{"formula": "Sr3Au2Sn (101)", "sg": "P4/mmm", "case": "7.2 Å slab", "xc": "r2SCAN", "mean distance to the nearest neighbour [Å]": 3.105, "distance between the film's outermost nuclei [Å]": 6.301, "shortest distance between two atoms [Å]": 2.919}
{"formula": "LaPt", "sg": "Fm-3m", "xc": "PBEsol", "density of states within about 0.2 eV of the Fermi level [states/eV per atom]": 0.501, "mean Fermi velocity [10⁵ m/s]": 7.243}
{"formula": "MoNiCu2", "sg": "P4mm", "xc": "r2SCAN+rVV10", "density of states within about 0.4 eV of the Fermi level [states/eV per atom]": 0.635}
{"formula": "Mg2Ir2Al (100)", "sg": "Immm", "case": "7.8 Å slab", "xc": "HSE12s", "density of states within about 0.2 eV of the Fermi level [states/eV per atom]": 0.365}
{"formula": "MnFeGa2", "sg": "P4/mmm", "case": "neutral Fe(Mn), simulation box of 32 atoms", "xc": "r2SCAN", "mean outward shift of the defect site's first shell of neighbours [Å]": -0.019, "largest shift of a host atom [Å]": 0.049}
{"formula": "Sc4Li2AlGa3", "sg": "Amm2", "xc": "PET-OMAD-S (machine-learned potential)", "volume [Å³/atom]": 19.0}
{"formula": "Hf6CuTe2", "sg": "P-62m", "xc": "r2SCAN", "density of states within about 0.4 eV of the Fermi level [states/eV per atom]": 0.515}
{"formula": "hafnium trisulfide", "sg": "P21/m", "case": "Zn(Hf), 1-in-12 replacement", "xc": "rVV10", "substitution energy [eV]": 5.20}
{"formula": "Nb6O", "sg": "C2/m", "xc": "PBEsol", "density of states within about 0.4 eV of the Fermi level [states/eV per atom]": 0.695}
{"formula": "PH4I", "sg": "P4/nmm", "case": "Sn substituting for P, 1 in 8", "xc": "SCAN+rVV10", "calculated widest gap near the Fermi level [eV]": 3.963, "calculated gap between filled and empty levels [eV]": 0.000}
{"formula": "Ba2CuZn (10-10)", "sg": "P63/mmc", "case": "3.9 Å slab", "xc": "r2SCAN", "mean distance to the nearest neighbour [Å]": 2.839, "distance between the film's outermost nuclei [Å]": 2.870, "shortest distance between two atoms [Å]": 2.536}
{"formula": "RhGa4 (001)", "sg": "P-421c", "case": "13.0 Å slab", "xc": "OFR2", "work function [eV]": 4.46}